Calculated properties

We ran r2SCAN+rVV10 on C26H38Ge2N4 (#2) and found that its H–C nearest-neighbor distance is 1.08 angstrom, its N–C nearest-neighbor distance is 1.37 angstrom, its nearest-neighbour C–C distance is 1.39 angstrom and its N–Ge nearest-neighbor distance is 1.87 angstrom.

We ran r2SCAN meta-GGA on AgYSrSe2S (#63) and found that its Ag–S nearest-neighbor distance is 2.54 angstrom, its Ag–Se nearest-neighbor distance is 2.60 angstrom, its Y–S nearest-neighbor distance is 2.84 angstrom and its Sr–S nearest-neighbor distance is 3.02 angstrom.

When V2WMn intermetallic (#216) is calculated with r2SCAN meta-GGA, the V–Mn nearest-neighbor distance is 2.59 angstrom, the nearest-neighbour V–V distance is 2.59 angstrom and the V–W nearest-neighbor distance is 2.59 angstrom.

When the ytterbium hafnium oxide Yb4Hf3O12 (#2) is calculated with r2SCAN meta-GGA, the Hf–O nearest-neighbor distance is 2.04 angstrom and the Yb–O nearest-neighbor distance is 2.17 angstrom.

When LaCsTe3O8 (#2) is calculated with r2SCAN meta-GGA, the Te–O nearest-neighbor distance is 1.85 angstrom, the La–O nearest-neighbor distance is 2.41 angstrom and the Cs–O nearest-neighbor distance is 3.09 angstrom.

We ran r2SCAN meta-GGA on the potassium protactinium vanadium oxide KPaVO5 (#15) and found that its V–O nearest-neighbor distance is 1.78 angstrom, its Pa–O nearest-neighbor distance is 2.12 angstrom and its K–O nearest-neighbor distance is 2.59 angstrom.

When Zr2FeRu (P4/mmm) is calculated with r2SCAN meta-GGA, the Zr–Fe nearest-neighbor distance is 2.77 angstrom and the Zr–Ru nearest-neighbor distance is 2.81 angstrom.

When the cesium lithium fluoride CsLi2F3 (#63) is calculated with r2SCAN meta-GGA, the Li–F nearest-neighbor distance is 1.79 angstrom and the Cs–F nearest-neighbor distance is 3.15 angstrom.